Simulation summary

[r2SCAN] triclinic Zn4SiGe3N8 [P1, no. 1]: mean bond length at the Ge site for 4-fold coordination = 1.857 Å
[HSE06] monoclinic La2Ti2GeO9 [C2/m, no. 12]: mean bond length at the Ge site for 4-fold coordination = 1.738 Å
[r2SCAN] monoclinic SnSi4GeC4 [Cm, no. 8]: mean bond length at the Ge site for 4-fold coordination = 2.310 Å, mean bond length at the C site for 4-fold coordination = 1.989 Å
[r2SCAN] triclinic CaZrSiGeO7 [P1, no. 1]: mean bond length at the Ge site for 4-fold coordination = 1.750 Å
[HSE06] triclinic Cu4Zn2SiGeSe5S3 [P1, no. 1]: mean bond length at the Ge site for 4-fold coordination = 2.338 Å
[r2SCAN] orthorhombic ordered Sn0.4Si0.2Ge0.4 [Imm2, no. 44]: mean bond length at the Ge site for 4-fold coordination = 2.573 Å
[HSE06] triclinic ordered Si0.25Ge0.75O2 [P1, no. 1]: mean bond length at the Ge site for 4-fold coordination = 1.736 Å
[r2SCAN] monoclinic TiGeN2O [Cc, no. 9]: mean bond length at the Ge site for 4-fold coordination = 1.816 Å, mean bond length at the Ti site for 4-fold coordination = 1.885 Å
[HSE06] monoclinic GeS2 (germanium disulfide) [P2_1, no. 4]: mean bond length at the Ge site for 4-fold coordination = 2.232 Å
[r2SCAN] Sn2GeSi [C2/m]: mean bond length at the Ge site for 4-fold coordination = 2.545 Å
[r2SCAN] orthorhombic Sr2Ni2Si5Ge [Amm2, no. 38]: mean bond length at the Ge site for 4-fold coordination = 2.589 Å
[r2SCAN] monoclinic KInSiGeO6 [C2, no. 5]: mean bond length at the Ge site for 4-fold coordination = 1.754 Å, mean bond length at the Si site for 4-fold coordination = 1.641 Å
[r2SCAN] GeO2 [C2/c]: mean bond length at the Ge site for 4-fold coordination = 1.745 Å
[r2SCAN] Mg4Si3GeN8 [P1]: mean bond length at the Ge site for 4-fold coordination = 1.854 Å
[r2SCAN] Sn4PbGeSi2 [Cm]: mean bond length at the Ge site for 4-fold coordination = 2.605 Å, mean bond length at the Pb site for 4-fold coordination = 2.764 Å
[r2SCAN] orthorhombic Sr2Ni4SiGe3 [Amm2, no. 38]: mean bond length at the Ge site for 4-fold coordination = 2.360 Å
[r2SCAN] monoclinic ordered Sn0.5Si0.375Ge0.125 [Cm, no. 8]: mean bond length at the Ge site for 4-fold coordination = 2.579 Å, mean bond length at the Si site for 4-fold coordination = 2.553 Å
[r2SCAN] orthorhombic ordered Si0.25Ge0.75 [Imm2, no. 44]: mean bond length at the Ge site for 4-fold coordination = 2.436 Å
[HSE06] thortveitite-type scandium pyrogermanate: mean bond length at the Ge site for 4-fold coordination = 1.745 Å
[r2SCAN+rVV10] monoclinic SnGeSe3 [P2_1/c, no. 14]: mean bond length at the Ge site for 4-fold coordination = 2.376 Å
[HSE06] monoclinic Ag2ZnGeS4 [Pc, no. 7]: mean bond length at the Ge site for 4-fold coordination = 2.229 Å
[r2SCAN] triclinic ordered Si0.125Ge0.875O2 [P1, no. 1]: mean bond length at the Ge site for 4-fold coordination = 1.739 Å